DFT results

When the aqueous conversion of [Si(H2SiO4)(H3SiO4)(OH)2]⁻ (tetrahedral, singlet, ligand bound by 2 O, protonated at O ×5) to [SiO(H3SiO4)2(OH)]⁻ (tetrahedral, singlet, ligand bound by 2 O, protonated at O ×6) (balanced by liquid water; ligand, in any protonation state: silicate) is calculated with r2SCAN-D4/SMD//B3LYP-D4 with no outer waters (remark: not checked against measurements), the standard Gibbs energy change at 25 °C is 14.5 kJ/mol.
When an isolated pair of neutral Ca and Zn atoms (lowest electronic state found, spin-unrestricted) is calculated with scalar-relativistic r2SCAN, the S² expectation value at an internuclear distance of 3 Å is 0.00 and the S² expectation value at an internuclear distance of 3.25 Å is 0.00.